* ordered Si$_{0.75}$Ge$_{0.25}$O$_{2}$ (P3m1): DFT (PBEsol) (remark: doubtful: it includes the strain energy of another functional's geometry) energy of mixing from SiO2 and GeO2 in the P63/mmc structure 9.887 meV/atom